Calculated properties

Calculations on Ag3TiSe4 [P-43m] with r2SCAN+rVV10 yield a V_zz at the Ag nucleus of -4.54 ×10²¹ V/m², an Ag quadrupolar asymmetry parameter η_Q of 0.00, a V_zz at the Ti nucleus of 0.00 ×10²¹ V/m², a V_zz at the Se nucleus of -14.7 ×10²¹ V/m² and a Se quadrupolar asymmetry parameter η_Q of 0.00.

With HSE, we obtain for Ca7NiIr2O12 [R32] a computed bandgap energy of 1.28 eV.

With r²SCAN, we obtain for YMgPd2 [P4/mmm] an unscreened Drude plasma energy of 5.89 eV, a lowest unscreened intraband plasma energy over electric-field directions of 5.64 eV, a lowest plasmon energy of 9.38 eV, a quasi-static Q_LSPR (−ε_1/ε_2) at 633 nm of 0.68, an absorptance averaged over the solar spectrum in the opaque limit of 34 % and a T_vis of a 10 nm film of 41 %.

Calculations on UZrSe4 [C2/m] with r2SCAN+rVV10 yield a distance between the nearest zirconium and selenium atoms of 2.68 Å and a distance between the nearest uranium and selenium atoms of 2.82 Å.

With r²SCAN, we obtain for Hf2Ni4ZnIn [P-3m1] an ε_2^inter(3 eV) of 13 and an ε_2^inter(5 eV) of 8.7.

Calculations on Ce5Ta2O12 [C2/m] with r2SCAN+U yield a mean atoms-in-molecules (AIM) charge on Ce of 2.15 e, a mean atoms-in-molecules (AIM) charge on Ta of 2.75 e and a mean atoms-in-molecules (AIM) charge on O of -1.35 e.

With r2SCAN+rVV10, we obtain for C10H11Br3N4NiO [P-1] a number of electrons in occupied 2p states per N atom of 3.5, a VBM-referenced center of mass of the occupied N 2p partial DOS of -5.55 eV, a number of electrons in occupied 1s states per H atom of 0.6, a VBM-referenced center of mass of the occupied H 1s partial DOS of -6.91 eV, a number of electrons in occupied 4p states per Br atom of 5.4 and a VBM-referenced center of mass of the occupied Br 4p partial DOS of -2.04 eV.

Calculations on RbAgH2Br4 [I222] with r2SCAN+rVV10 shifted to the HSE06 gap yield a photon energy hν at the 1 per micron onset of direct absorption of 4.62 eV, a computed excess of the optical onset over the energy gap of 0.33 eV, a photon energy hν at the 10 per micron onset of direct absorption of 5.41 eV, an α_dir(589 nm) of 0.00 per μm and a photovoltaic efficiency limit of a 0.5 μm film from direct optical transitions of 0.0 %.

Calculations on K2LiTaO4 [I-4] with r²SCAN yield a mean atoms-in-molecules (AIM) charge on K of 0.85 e, a mean atoms-in-molecules (AIM) charge on Li of 0.90 e, a mean atoms-in-molecules (AIM) charge on Ta of 2.73 e and a mean atoms-in-molecules (AIM) charge on O of -1.33 e.

With r²SCAN, we obtain for Mn2Pd8P [Immm] a largest on-site spin moment (sphere-integrated) of 4.20 μB.

Calculations on LaGa2Al [C2/m] with r²SCAN yield an ε_2^inter(3 eV) of 20 and an ε_2^inter(5 eV) of 8.9.

Calculations on Zn7O2(AsO6)(AsO4) [Imma] with r²SCAN yield a mean Bader atomic volume of zinc of 9.3 Å³, a mean Bader atomic volume of arsenic of 6.8 Å³ and a mean Bader atomic volume of oxygen of 12.1 Å³.

With r2SCAN+rVV10 shifted to the HSE06 gap, we obtain for KNbI3Cl3 [R3m] a computed excess of the optical onset over the energy gap of 0.01 eV, a photon energy hν at the 10 per micron onset of direct absorption of 1.51 eV and a photovoltaic efficiency limit of a 0.5 μm film from direct optical transitions of 32.4 %.

Calculations on La2NiIr3Al4 [P-4m2] with r²SCAN yield a V_zz at the La nucleus of 3.82 ×10²¹ V/m², a La quadrupolar asymmetry parameter η_Q of 0.31, a La NQCC (absolute value) of 19.0 MHz, a highest La NQR frequency of 4.04 MHz, a V_zz at the Ni nucleus of 0.31 ×10²¹ V/m² and a Ni quadrupolar asymmetry parameter η_Q of 0.00.

With r2SCAN+rVV10 shifted to the HSE06 gap, we obtain for C15H16Cl4S2Sn [C2/c] a real part of the refractive index for E ∥ b at 589 nm of 1.81, a real part of the refractive index at 589 nm with the electric field 35° off the a axis of 1.90 and a refractive index n for 589 nm light polarised at 38° to the c axis of 2.25.

With r2SCAN+rVV10, we obtain for C17H15FO3S [P-1] an effective electron mass along a direction 6° from [010] of 7.7 m_e and a conduction-band effective mass at 18° from the normal to the (001) plane of 29 m_e.

With r²SCAN, we obtain for Sc4CuGa [Cm] a number of electrons in occupied 3d states per Sc atom of 1.8, a mean energy of the filled scandium 3d states measured from the Fermi level of -1.25 eV, a number of electrons in occupied 3d states per Cu atom of 9.6, a mean energy of the filled copper 3d states measured from the Fermi level of -3.51 eV, a number of electrons in occupied 4s states per Ga atom of 1.3 and a mean energy of the filled gallium 4s states measured from the Fermi level of -6.44 eV.

Calculations on Ti6RhAl2 [P-62m] with r²SCAN yield a distance between the nearest titanium and rhodium atoms of 2.53 Å and a distance between the nearest titanium and aluminum atoms of 2.77 Å.

Calculations on NH4CaCl3 [Pmc21] with r²SCAN yield a number of electrons in occupied 2p states per N atom of 4.2, a VBM-referenced center of mass of the occupied N 2p partial DOS of -7.30 eV, a number of electrons in occupied 1s states per H atom of 0.4, a VBM-referenced center of mass of the occupied H 1s partial DOS of -7.30 eV, a number of electrons in occupied 3p states per Cl atom of 5.8 and a VBM-referenced center of mass of the occupied Cl 3p partial DOS of -1.00 eV.

Calculations on CaC6 [P63/mmc] with r²SCAN yield an ε_2^inter(3 eV) of 1.6 and an ε_2^inter(5 eV) of 2.2.

With r²SCAN, we obtain for TiW3Fe8 [P3m1] a titanium site moment of -0.40 μB.

With r²SCAN, we obtain for La2CoRu [P21/m] (remark: metallic, and in good metals electrons carry most of the heat) a Pugh ratio (K/G) of 3.36, a speed of sound (longitudinal) of 2.92 km s⁻¹, a shear sound velocity of 1.35 km s⁻¹, an average elastic wave velocity v_m of 1.52 km s⁻¹, a Debye temperature of 155 K and a minimum lattice thermal conductivity of 0.37 W/(m K).

With r²SCAN, we obtain for Zr2CoAl3 [P63/mmc] an ε_2^inter(0.5 eV) of 43, an ε_2^inter(0.75 eV) of 53, an ε_2^inter(1 eV) of 42, an ε_2^inter(1.25 eV) of 32, an ε_2^inter(1.5 eV) of 22 and an ε_2^inter(2 eV) of 22.

Calculations on SrCaCu2Si2 [P-3m1] with r²SCAN yield a mean Bader atomic volume of strontium of 19.6 Å³, a mean Bader atomic volume of calcium of 14.2 Å³, a mean Bader atomic volume of copper of 20.4 Å³ and a mean Bader atomic volume of silicon of 26.7 Å³.